1. magnesium monoxide, Ni on the Mg site (NiMg), charge 0, spin 1, about Oh symmetry, nucleus: Ni with 6 O at 2.11 Å, part of the defect and with the most spin: DD-PBE0 on HSE06 geometries (remark: transition-metal guests' couplings missed their lab check; much of the isotropic part may be the PAW potential's error; the orbital term is left out, and may be large) A$_{iso}$(⁶¹Ni) 77.9 MHz